Simulation summary

harmonic transition-state theory on rev-vdW-DF2 run on the reaction CHCHO* → CCHO* + H* on Mo(321) (remark: this method missed its lab check on barriers) finished: log10 of the forward rate constant in s⁻¹ (200 °C) = 10.4, log10 of the forward rate constant in s⁻¹ (300 °C) = 10.9, log10 of the forward rate constant in s⁻¹ (400 °C) = 11.2, log10 of the backward rate constant in s⁻¹ (300 °C, per site at unit coverages) = 4.1
harmonic transition-state theory on RPBE//rev-vdW-DF2 run on AlH3I* → AlH3* + I* on the Al-terminated θ-CuAl2(001) surface finished: log10 of the forward rate constant in s⁻¹ (200 °C) = 10.6, log10 of the forward rate constant in s⁻¹ (300 °C) = 11.0, log10 of the forward rate constant in s⁻¹ (400 °C) = 11.3, log10 of the backward rate constant in s⁻¹ (300 °C, per site at unit coverages) = 11.7
harmonic transition-state theory on rev-vdW-DF2 run on the reaction SiOCH(CH2N(CH3)2)(CH3)* → dmap* + Si* on Ni/Si-terminated NiSi(111), dmap: 1-dimethylamino-2-propoxide (remark: this method missed its lab check on barriers; a lower path, on which other bonds change too, may exist; a much lower path may exist) finished: log10 of the forward rate constant in s⁻¹ (200 °C) = 0.9, log10 of the forward rate constant in s⁻¹ (300 °C) = 3.0, log10 of the forward rate constant in s⁻¹ (400 °C) = 4.5, log10 of the backward rate constant in s⁻¹ (300 °C, per site at unit coverages) = 1.0
harmonic transition-state theory on rev-vdW-DF2 run on the reaction cyclo[C(CH2CH3)(SiI3)CHCHCHCH]* → cyclo[C(CH2CH3)(SiI2)CHCHCHCH]* + I* on Ru/Si-terminated CsCl-type RuSi(110) (remark: this method missed its lab check on barriers) finished: log10 of the forward rate constant in s⁻¹ (200 °C) = 8.6, log10 of the forward rate constant in s⁻¹ (300 °C) = 9.3, log10 of the forward rate constant in s⁻¹ (400 °C) = 9.8, log10 of the backward rate constant in s⁻¹ (300 °C, per site at unit coverages) = -9.1, log10 of the reaction probability per collision from the gas (300 °C) = 0.0
harmonic transition-state theory on r2SCAN+rVV10//rev-vdW-DF2 run on CH3C* → CH2C* + H* on the Si-terminated tetragonal WSi2(112) surface (remark: the same calculation in rev-vdW-DF2 missed its lab check on barriers) finished: log10 of the forward rate constant in s⁻¹ (200 °C) = 0.1, log10 of the forward rate constant in s⁻¹ (300 °C) = 2.4, log10 of the forward rate constant in s⁻¹ (400 °C) = 4.0
harmonic transition-state theory on r2SCAN+rVV10//rev-vdW-DF2 run on the reaction Ru(cyclo[CCHCHCHCHCH])* → Ru* + cyclo[CCHCHCHCHCH]* on Al-terminated RuAl(100) (remark: the same calculation in rev-vdW-DF2 missed its lab check on barriers; only an estimate, as no saddle converged) finished: log10 of the forward rate constant in s⁻¹ (200 °C) = 1.3, log10 of the forward rate constant in s⁻¹ (300 °C) = 3.4, log10 of the forward rate constant in s⁻¹ (400 °C) = 4.9, log10 of the backward rate constant in s⁻¹ (300 °C, per site at unit coverages) = 11.8
harmonic transition-state theory on RPBE//rev-vdW-DF2 run on CH3CHCH* → CH3CCH* + H* on Ru(10-15) finished: log10 of the forward rate constant in s⁻¹ (200 °C) = 12.1, log10 of the forward rate constant in s⁻¹ (300 °C) = 12.3, log10 of the forward rate constant in s⁻¹ (400 °C) = 12.4, log10 of the backward rate constant in s⁻¹ (300 °C, per site at unit coverages) = 4.8
harmonic transition-state theory on RPBE//rev-vdW-DF2 run on Al(CH3O)Cl2(ads) → AlCl2(ads) + CH3O(ads) on Al3Ta(110) with Al termination finished: log10 of the forward rate constant in s⁻¹ (200 °C) = 3.1, log10 of the forward rate constant in s⁻¹ (300 °C) = 4.8, log10 of the forward rate constant in s⁻¹ (400 °C) = 6.0, log10 of the backward rate constant in s⁻¹ (300 °C, per site at unit coverages) = 10.8, log10 of the reaction probability per collision from the gas (300 °C) = 0.0
harmonic transition-state theory on RPBE//rev-vdW-DF2 run on the reaction Co(NO)* → Co* + NO* on Si-terminated CoSi2(111) precovered with 2.7 Co per nm², 1.12 nm² cell (remark: the program warned about an electronic state) finished: log10 of the forward rate constant in s⁻¹ (200 °C) = -4.3, log10 of the forward rate constant in s⁻¹ (300 °C) = -1.3, log10 of the forward rate constant in s⁻¹ (400 °C) = 0.8, log10 of the backward rate constant in s⁻¹ (300 °C, per site at unit coverages) = -2.0
harmonic transition-state theory on r2SCAN+rVV10//rev-vdW-DF2 run on the reaction CH3N(CH)CH2CN(CH3)CH3* + O* → CH3N(C)CH2CN(CH3)CH3* + OH* on Ni(111) (remark: the same calculation in rev-vdW-DF2 missed its lab check on barriers; a lower path, on which other bonds change too, may exist) finished: log10 of the forward rate constant in s⁻¹ (200 °C, per site at unit coverages) = 3.1, log10 of the forward rate constant in s⁻¹ (300 °C, per site at unit coverages) = 5.0, log10 of the forward rate constant in s⁻¹ (400 °C, per site at unit coverages) = 6.3, log10 of the backward rate constant in s⁻¹ (300 °C, per site at unit coverages) = 0.9
harmonic transition-state theory on r2SCAN+rVV10//rev-vdW-DF2 run on CCCC* dissociation to 2 C2* on the Si termination of NiSi2(111) (remark: the same calculation in rev-vdW-DF2 missed its lab check on barriers; the surface itself rearranges) finished: log10 of the forward rate constant in s⁻¹ (200 °C) = 5.8, log10 of the forward rate constant in s⁻¹ (300 °C) = 7.1, log10 of the forward rate constant in s⁻¹ (400 °C) = 8.1, log10 of the backward rate constant in s⁻¹ (300 °C, per site at unit coverages) = 6.6
harmonic transition-state theory on rev-vdW-DF2 run on the reaction SiFCH3* → CH3* + SiF* on Si-terminated tetragonal MoSi2(112) (remark: this method missed its lab check on barriers) finished: log10 of the forward rate constant in s⁻¹ (200 °C) = 0.6, log10 of the forward rate constant in s⁻¹ (300 °C) = 2.7, log10 of the forward rate constant in s⁻¹ (400 °C) = 4.2
harmonic transition-state theory on r2SCAN+rVV10//rev-vdW-DF2 run on the reaction CH3C* → CH2C* + H* on Ni-terminated δ-Ni2Si(100) (axes b < a < c) (remark: the same calculation in rev-vdW-DF2 missed its lab check on barriers) finished: log10 of the forward rate constant in s⁻¹ (200 °C) = 9.1, log10 of the forward rate constant in s⁻¹ (300 °C) = 9.8, log10 of the forward rate constant in s⁻¹ (400 °C) = 10.3, log10 of the backward rate constant in s⁻¹ (300 °C, per site at unit coverages) = 9.4
harmonic transition-state theory on optB88-vdW//rev-vdW-DF2 run on elementary step CCHCHCHC* + * → CHCHC* + CHC* on Rh(211) (remark: the same calculation in rev-vdW-DF2 missed its lab check on barriers) finished: log10 of the forward rate constant in s⁻¹ (200 °C) = 0.7, log10 of the forward rate constant in s⁻¹ (300 °C) = 2.9, log10 of the forward rate constant in s⁻¹ (400 °C) = 4.4, log10 of the backward rate constant in s⁻¹ (300 °C, per site at unit coverages) = 1.7
harmonic transition-state theory on r2SCAN+rVV10//rev-vdW-DF2 run on the reaction CHCOH* → CHCO* + H* on Cu(111) (remark: the same calculation in rev-vdW-DF2 missed its lab check on barriers; a much lower path may exist) finished: log10 of the forward rate constant in s⁻¹ (200 °C) = -0.1, log10 of the forward rate constant in s⁻¹ (300 °C) = 2.4, log10 of the forward rate constant in s⁻¹ (400 °C) = 4.2, log10 of the backward rate constant in s⁻¹ (300 °C, per site at unit coverages) = -1.1, log10 of the reaction probability per collision from the gas (300 °C) = 0.0
harmonic transition-state theory on r2SCAN+rVV10//rev-vdW-DF2 run on H abstraction from NH3* by Me-amd* yielding NH2* and HMe-amd* on the (111) surface of iridium, HMe-amd: N,N'-dimethylacetamidine, Me-amd: N,N'-dimethylacetamidinate (remark: the same calculation in rev-vdW-DF2 missed its lab check on barriers) finished: log10 of the forward rate constant in s⁻¹ (200 °C, per site at unit coverages) = 2.5, log10 of the forward rate constant in s⁻¹ (300 °C, per site at unit coverages) = 3.9, log10 of the forward rate constant in s⁻¹ (400 °C, per site at unit coverages) = 4.8, log10 of the backward rate constant in s⁻¹ (300 °C, per site at unit coverages) = 10.1